Calculated properties

crystal; space group; theory; result
TlCeHgTe3; #63; r2SCAN+rVV10; magnitude of the Ce spin magnetic moment with spin-orbit coupling 1.04 Bohr magnetons
NiIr5; #8; r²SCAN; magnitude of the Ni spin magnetic moment with spin-orbit coupling 0.66 Bohr magnetons
Rb2NaUBr6; #14; r2SCAN+U; "magnitude of the U spin magnetic moment with spin-orbit coupling 2.68 Bohr magnetons; total ms (with SOC) 2.90 μB per formula unit"
MgTiPt2; #123; r²SCAN; magnitude of the Ti spin magnetic moment with spin-orbit coupling 0.55 Bohr magnetons